First-principles data

- CdGaAlTe4 (Pc): r²SCAN+rVV10 net magnetization 0.0 μ_B/atom
- BeNaH3 (P21, no. 4): r2SCAN net magnetization 0.0 μ_B/atom
- V2TaH2 (P-6m2, no. 187): r2SCAN net magnetization 0.0 μ_B/atom
- LaSiPS2 (Cc, no. 9): r2SCAN net magnetization 0.0 μ_B/atom
- Ruddlesden-Popper Mn2Sr3O7: PBE net magnetization 0.0 μ_B/atom
- RbSbSe3 (P-1): optB86b-vdW net magnetization 0.0 μ_B/atom
- SnLi5 (Immm, no. 71): PBEsol net magnetization 0.0 μ_B/atom
- WO2Cl2 (Fmm2, no. 42): PBEsol net magnetization 0.0 μ_B/atom